First-principles data

With r2SCAN+rVV10, we obtain for the reaction Mo(NtBu)2(NMe2)2 → Mo(NtBu)(NMe2)2* + NtBu* (Mo(NtBu)2(NMe2)2 = bis(tert-butylimido)bis(dimethylamido)molybdenum) at a full inhibitor layer of acetylacetone (enol) (bound by Hacac → C5H7O2* + ½ H2; 3.3 per nm²) on bare Mo(110) slab (in-plane cell area 1.54 nm²) (remark: not checked against measurements; from a constrained structure, not a true saddle; its electronic state is in doubt; the inhibitors move aside, over an unknown barrier) a transition-state level, with the zero of energy at the separated reactants of 5.97 eV, an activation barrier relative to the adsorbed state of 6.76 eV and an inhibitor-induced shift in transition-state energy (inhibited minus uninhibited surface, each at its best site) of 10.80 eV. With LAK on r2SCAN geometries, we obtain for heavily scandium-doped ZnO (P63mc, 2.78% of the zinc replaced, 1.2×10²¹ dopant atoms/cm³) (without spin-orbit coupling, periodic arrangement of neutral dopant atoms, undoped bulk r2SCAN cell dimensions) (remark: the same calculation in HSE06 missed its lab check) an optical effective mass along the c axis (undoped host, rigid bands, same electron concentration) of 0.458 m_e and a free-carrier optical mass for light polarized perpendicular to c (rigid-band host, equal electron concentration) of 0.475 m_e. Calculations on an In atom (neighbours O at 2.09, 2.15, 2.21, 2.30 and 2.49 Å; H at 1.75 Å; nearest metal In at 3.12 Å; 1.75 Å from the defect) at interstitial H (charge -1; as H on metal; nearest metals In at 1.8 Å, In at 2.3 Å, In at 2.5 Å, In at 2.5 Å and In at 3.2 Å) in In$_2$O$_3$ with an amorphous structure with HSE06 on r2SCAN geometries (remark: such values missed their lab check, which had only other elements; a learned potential made the glass; usually not the lowest form at this charge) yield a QCC C_Q for In-115 of -358 MHz and a quadrupole asymmetry parameter η of 0.33. With ωB97M-V//ωB97X-D3(BJ), we obtain for the gas-phase dissociation GeF4(NCMe) → GeF4 + MeCN (NCMe: acetonitrile) (remark: not checked against measurements) a bond dissociation energy (BDE) at 0 K of 0.33 eV. With LC-ωPBE-D3(BJ)/SMD//B3LYP-D4, we obtain for the attack of HCl in water that splits the Ga–O bond of the anionic gallium silicate model cluster [Ga(OH)$_3$–OSi(OH)$_3$]⁻ (pathway via initial coordination of the entering group to the metal, an alternative to the lowest one located, 3 additional explicit waters, preassembled etchant at 1 mol/L) (remark: this method missed its lab check; the vibrations don't confirm a saddle; the metal has fewer neighbors than in many solids, so may react far more easily than its film; the metal may hold too few waters; ωB97M-V's barriers on metals are below measured ones; forms with a further bridge, which can be much lower, were left out) a Gibbs energy of activation at 25 °C taken as the largest increase from the reactants or any preceding minimum of 57.4 kJ/mol. With LDA, we obtain for polar orthorhombic HfO$_2$ (space group 29) with cation-site Ca at 3.12% and compensating O vacancies on 1.56% of the O sublattice (biaxially strained (+2%) (111) film, single Hf$_{31}$CaO$_{63}$ SQS, coherent polarization reversal by exchange of the polar and nonpolar spacer layers) (remark: not checked against measurements) an end-point energy difference of the switching path (final minus initial) at fixed dopant arrangement of 12.5 meV per formula unit and a c-axis spontaneous polarization, half the polarization change on switching of 48.7 μC cm⁻². Calculations on the aqueous conversion of [Zn(C6H5O)(H2O)5]⁺ (octahedral, singlet, ligand bound by 1 phenolic O) to [Zn(C6H5O)(H2O)3]⁺ (tetrahedral, singlet, ligand bound by 1 phenolic O) (balanced by liquid water; ligand, in any protonation state: phenolate) with r2SCAN-D4/SMD//B3LYP-D4 with no outer waters (remark: not checked against measurements) yield a Gibbs energy change under standard-state conditions at 25 °C of 18.7 kJ/mol. Calculations on the gas-phase dissociative ionization e⁻ + ZnCp → Zn + Cp⁺ + 2 e⁻ with r2SCAN-D4//ωB97X-D3(BJ) (remark: not checked against measurements) yield a thermodynamic threshold energy at 0 K of 8.97 eV.